Calculated properties

## tetragonal P4mm KNbO3(001) ferroelectric capacitor with Al(001) electrodes under short-circuit boundary conditions, 16 cation planes thick, ending in NbO2 below and KO above, fcc Al strained to fit the film, abrupt single-domain model, polarized toward the top interface, at the interface that the polarization points away from
r²SCAN+rVV10 results
remark: not checked against measurements; an electrode reconstructed
distance between the film's outermost cation plane and the first electrode plane: 2.25 Å
buckling of the first electrode layer: 0.03 Å
Bader charge per unit area of the electrode half nearer the interface: 5.26 e/nm²
mean Bader charge on the outermost oxygen atoms of the film: -1.42 e
maximum protrusion of film oxygen beyond the film's outermost cations: 0.32 Å